Computed values

* AgPRh5 (P4/mmm): r²SCAN 589 nm reflectivity 72.04 %, RI at 589 nm 2.045, optical constant k at λ = 589 nm 4.470, RI at 193 nm 1.333, optical constant k at λ = 193 nm 1.494
* hexagonal Gd2O3: TASK net magnetization 2.80 Bohr magnetons per atom
* Ta4AuHgC2 (P-6m2): MS-B86bl density of states within about 0.2 eV of the Fermi energy 0.384 states/eV per atom
* LuSc2ZnN (P4/mmm): r²SCAN (remark: without LO-TO splitting) highest-frequency Γ mode without LO–TO splitting 454 cm^-1
* Al3Ni (Pmmm): GGA-PBEsol density of states within about 0.2 eV of the Fermi energy 0.400 states/eV per atom, Fermi-surface average of vF 7.436 10⁵ m/s
* F6PdSn (R-3m): GGA-PBEsol CBM effective mass 0.52 m_0
* Li2PbS2Se2Sn (P2), biaxial ε∥ = +0.75%, (001) plane: PET-OMat-S (machine-learned potential) (remark: doubtful) elastic strain energy 0.303 meV/atom, half-trace of the in-plane stress tensor (compression negative) 0.261 GPa
* Nb3Sb2 (R-3m): LDA density of states within about 0.2 eV of the Fermi energy 0.692 states/eV per atom
* Cs2SH2Br4 (I4/mmm): PET-MAD-S 1.6 (machine-learned potential) formation energy per atom -0.65 eV atom⁻¹
* AgCuMgSe2SiTe2 (C2): GGA-PBEsol formation energy per atom -0.35 eV atom⁻¹
* Bi2In2S9Sb2 (C2/m): r2SCAN+D3(BJ) atomic volume 24.3 A^3/atom
* Ba2HgIrN (P4/mmm): r²SCAN calculated Eg 0.00 eV